Simulation summary

Task: estimate the r2SCAN+SOC result for Mo substituting for Ta in TaFeSi (Pnma) (1 in 8) (remark: doubtful: it includes the strain energy of another functional's geometry).
Answer: energy of substitution 0.65 eV

Task: estimate the MS0 result for In substituting for Mg in MgAuF5 (P-1) (1 in 4).
Answer: net magnetic moment of the simulation cell (spin only) 1.004 Bohr magnetons and largest local spin magnetic moment μ_spin 0.609 Bohr magnetons

Task: estimate the DFT (PBEsol) result for a film, in (100) orientation, of SnHfSc (t_film ≈ 8 Å, surface ∥ parent {110}_tet, Lu replacing the outermost Sc).
Answer: nearest-neighbor distance averaged over all atoms 2.972 Å, separation of the outermost nuclei along the surface normal 6.489 Å and dNN between a substituted site and the rest of the film 3.012 Å

Task: estimate the SOGGA result for the (010) surface of Rh6CuAl5 (Cmmm) (6.3 Å film).
Answer: electronic DOS in a window of about ±0.2 eV centered on the Fermi energy 0.614 states/eV per atom

Q: What does PET-OMAD-S (machine-learned potential) give for the Pb7Se6Te (100) surface (C2/m, No. 12) (film 13.6 angstroms in thickness)?
A: The surface energy σ is 0.30 J/m^2.

Q: What does DFT (PBEsol) give for the monoclinic TbHO2 (010) surface (film 7.3 angstroms in thickness)?
A: The CBM depth below vacuum is 2.42 eV.

Q: What does r2SCAN+SOC give for CaPd12Sn3 (P4/mmm)?
A: The electronic DOS in a window of about ±0.4 eV centered on the Fermi energy is 0.514 states/eV per atom.

Q: What does MACE-MPA-0 (machine-learned potential) give for Rh2Cr (Cmcm, No. 63)?
A: The G_VRH is 115.9 GPa, the Young's modulus E in the Hill approximation is 297.7 GPa, the Poisson's ratio (Hill) is 0.285, the isotropic aggregate VP is 6.001 km/s, the vt (polycrystal) is 3.292 km/s and the elastic Debye temperature θD is 460.7 K.

Task: estimate the DFT (r2SCAN) result for Sb replacing P (Sb(P)) (next to 1 B) in Al2BP2As (P3m1, No. 156) (1 in every 18 substituted).
Answer: theoretical maximum gap around the Fermi energy 1.174 eV and theoretical gap between the highest occupied and lowest unoccupied levels 1.174 eV

Task: estimate the DFT (r2SCAN) result for SnRh (P-3m1, No. 164).
Answer: electronic DOS in a window of about ±0.4 eV centered on the Fermi energy 0.400 states/eV per atom

Q: What does DFT (PBEsol) give for MgLaAg2 (P63/mmc)?
A: The V/N is 23.2 A^3/atom.

Task: estimate the HISS result for the Zn2Sr3Ba (110) surface (P4mm, No. 99) (film 5.5 angstroms in thickness).
Answer: electron work function 2.61 eV

Task: estimate the BEEF-vdW result for the φ-In2Ag (100) surface (I4/mcm, No. 140) (film 6.8 angstroms in thickness) (remark: doubtful).
Answer: electronic DOS in a window of about ±0.2 eV centered on the Fermi energy 0.428 states/eV per atom

Task: estimate the vdW-DF2 result for Sb replacing Zr (Sb(Zr)) in ZrLi2K2Te4 (C2, No. 5) (1 in every 4 substituted).
Answer: net magnetic moment of the simulation cell (spin only) 1.001 Bohr magnetons and largest local spin magnetic moment μ_spin 0.090 Bohr magnetons

Q: What does TM give for In2Au3Ag3 (C2, No. 5)?
A: The theoretical band gap is 0.00 eV.

Task: estimate the DFT (r2SCAN) result for AlZr6As2 (P-62m, No. 189).
Answer: B0 124 GPa